crystal & space group & method & cell volume per atom [Å^3/atom] \\
\hline
Hf$_{2}$WAl$_{3}$ & R$\bar{3}$m & r2SCAN & 17.4 \\